Calculated properties

| compound | system | method | remark | ΔE_TS (vs. separated reactants) [eV] | ΔE‡ (from the adsorbed state) [eV] | TS energy on the inhibited surface relative to that on the uninhibited surface, each at its best site [eV] |
|---|---|---|---|---|---|---|
| amorphous SiO2 with 4.1×10¹⁴ OH/cm² | reaction O-H* + Ru(EtCp)(dmpd) → O-Ru(EtCp)* + Hdmpd (Ru(EtCp)(dmpd) = (2,4-dimethylpentadienyl)(ethylcyclopentadienyl)ruthenium) at a full inhibitor layer of (dimethylamino)trimethylsilane (bound by SiMe3(NMe2) + H* → SiC3H9* + C2H7N; 2.8 per nm²), 1.45 nm² supercell | optB88-vdW//r2SCAN+rVV10 | not checked against measurements; from a constrained structure, not a true saddle; one patch of a glass that a learned potential made; the slab has a lower form | 1.84 | 2.63 | 2.67 |